Task: estimate the DFT-HSE06 result for Au(Si) in 4H-SiC (4H polytype, hexagonal (h) Si site, neutral, 3 unpaired electrons) (remark: from a small supercell, whose images affect the defect strongly).
Answer: on-site force constant of Au (softest direction) 12.9 eV/Å², on-site force constant of Au (intermediate direction) 13.4 eV/Å² and on-site force constant of Au (stiffest direction) 13.4 eV/Å²